First-principles data

Compound, Space group, Method, Result
Sc6Bi2As, "P-62m, #189", r²SCAN, shear modulus 49.8 GPa; Young's modulus of elasticity 123 GPa; ν 0.24; calculated density 6.14 g cm⁻³; bulk modulus B 77.4 GPa; Ranganathan–Ostoja-Starzewski anisotropy index 0.06
K5AuPoO2, P4/mmm, r2SCAN+rVV10, electric field gradient Vzz at Po 11.4 ×10²¹ V/m²; quadrupole asymmetry parameter for polonium 0.00; electric field gradient Vzz at O 10.8 ×10²¹ V/m²; quadrupole asymmetry parameter for oxygen 0.00; absolute value of the nuclear quadrupole coupling constant of oxygen 6.68 MHz; highest nuclear quadrupole resonance frequency of oxygen 2.00 MHz
Sr2CoF6, "P21/c, #14", r2SCAN+U, m(Co) 2.61 μ_B
Y2ScIr4Ga3, P-4m2, r²SCAN, electric field gradient Vzz at Y 1.19 ×10²¹ V/m²; quadrupole asymmetry parameter for yttrium 0.39; electric field gradient Vzz at Sc 1.13 ×10²¹ V/m²; quadrupole asymmetry parameter for scandium 0.00; absolute value of the nuclear quadrupole coupling constant of scandium 6.00 MHz; highest nuclear quadrupole resonance frequency of scandium 1.29 MHz
Y4Mg3Fe2, "P2/m, #10", r²SCAN, 4d-projected electron count per Y site in the occupied bands 2.4; centroid of the occupied Y 4d PDOS (EF = 0) -1.42 eV; 3d-projected electron count per Fe site in the occupied bands 6.9; centroid of the occupied Fe 3d PDOS (EF = 0) -2.17 eV
KBa3RhO6, "R-3c, #167", r²SCAN, distance between the nearest rhodium and oxygen atoms 2.01 Å; distance between the nearest potassium and oxygen atoms 2.61 Å; distance between the nearest barium and oxygen atoms 2.71 Å
TiMo, Pmmn, r²SCAN, resistivity–mean free path product along the worst axis 25.2 ×10⁻¹⁶ Ω m²
RhGaSb, "F-43m, #216", r²SCAN, real part of the relative permittivity at 633 nm -0.35; imaginary part of the dielectric constant at a wavelength of 633 nm 14